First-principles data

Crystal, System, Functional, Remark, "IIR per cell (in-plane, x + y) [km/mol]"
a-SiO2 terminated by OH at an areal density of 4.1 nm⁻², "band of the rock of CH2 bonded to C and N (mixed with the rock of CH3 bonded to C; one mode per cell) at the reacting site before the step (O)2Hf(NEtMe)2* + H2O → (O)2Hf(NEtMe)(OH)* + HNEtMe (earlier: Hf(NEtMe)4 binds at O-H and loses NEtMe as HNEtMe, then the grafted group loses NEtMe as HNEtMe to another O-H), 1.5 nm² surface cell", PBEsol, "not checked against measurements; one small patch, and a learned potential made the glass; rough, from few k-points", 3.5